First-principles data

the reaction CHC* → C2* + H* on Si-terminated CoSi2(111) was studied in RPBE//rev-vdW-DF2 (remark: not checked against measurements), where its ΔrE for separately adsorbed species equals 0.51 eV.
the dissociation of adsorbed SiH2OH into adsorbed SiHOH and H on Mo(321) was studied in RPBE//rev-vdW-DF2 (remark: not checked against measurements), where its ΔrE for separately adsorbed species equals -0.45 eV.